Calculated properties

RPBE on rescaled PBEsol geometries gives the Mn solute atom at the (111) surface of Ir (space group Fm-3m) (surface: vicinal (332) (unreconstructed), step: B (close-packed, triangular microfacet), terrace width: 12.5 Å, line density: 1 Mn/8.1 Å of step, site: substitutional Mn_Ir (top layer, step foot)) a magnetic moment of Mn of 3.1 μB.